Calculated properties

Crystal & Space group & System & Functional & Remark & Shortest In–In bond length at peak stress among bonds present in the unstrained crystal [angstrom] & d_max(In–In) at peak stress over the neighbour pairs of the undeformed lattice [angstrom] \\
\hline
tetragonal In & I4/mmm, no. 139 & body-centred tetragonal structure, in tension along [100], other stresses relaxed & r2SCAN & in r2SCAN the structure is unstable, or nearly so, even before it's strained & 3.26 & 3.37 \\